## monoclinic V2SIBr (space group P2/m, no. 10), transition: Néel
r2SCAN+rVV10 fit to orders, Monte Carlo results
Néel temperature by the fit to orders: 523 K